{"compound": "Heusler YAg2In", "method": "PBE", "magnetic moment [Bohr magnetons per atom]": 0.00}
{"compound": "CsHSO4", "space_group": "P21", "method": "r2SCAN", "magnetic moment [Bohr magnetons per atom]": 0.00}
{"compound": "CsBi2F7", "space_group": "R-3m", "method": "r2SCAN", "magnetic moment [Bohr magnetons per atom]": 0.00}
{"compound": "Na2TeO3", "space_group": "P-3", "method": "r2SCAN", "magnetic moment [Bohr magnetons per atom]": 0.00}
{"compound": "Ba-Zn compound BaZn8", "space_group": "Fm-3m", "method": "r2SCAN", "magnetic moment [Bohr magnetons per atom]": 0.00}
{"compound": "Pd-Pt-Cu compound Pd2PtCu", "space_group": "Cmmm", "method": "PBEsol", "magnetic moment [Bohr magnetons per atom]": 0.00}
{"compound": "NaMn2AlO6 (sodium manganese aluminum oxide)", "space_group": "R3", "method": "r2SCAN", "magnetic moment [Bohr magnetons per atom]": 0.00}
{"compound": "Ti-Fe-Al compound TiFe5Al2", "space_group": "I41/amd", "method": "r2SCAN", "magnetic moment [Bohr magnetons per atom]": 1.34}
{"compound": "LiIrSi (lithium iridium silicide)", "space_group": "Pnma", "method": "r2SCAN", "magnetic moment [Bohr magnetons per atom]": 0.00}
{"compound": "MgB2C2", "space_group": "Pbcn", "method": "PBE", "magnetic moment [Bohr magnetons per atom]": 0.00}
{"compound": "CaAl2Si2-type BaMg2As2", "method": "r2SCAN", "magnetic moment [Bohr magnetons per atom]": 0.00}
{"compound": "Gd-Ir-Pt compound GdIr2Pt3", "space_group": "P6/mmm", "method": "r2SCAN", "magnetic moment [Bohr magnetons per atom]": 1.15}